First-principles data

| Compound | Space group | Functional | Result |
|---|---|---|---|
| Ag2CuO2 | No. 71 | DFT-HSE06 | computed smallest direct gap 0.29 eV |
| CsRbMnF6 | No. 216 | DFT-HSE06 | computed smallest direct gap 5.74 eV |
| Ag5CrCl8 | No. 65 | DFT-HSE06 | computed smallest direct gap 2.57 eV |
| Ag6MgBr8 | No. 225 | DFT-HSE06 | computed smallest direct gap 2.19 eV; computed E_g^SOC 2.14 eV |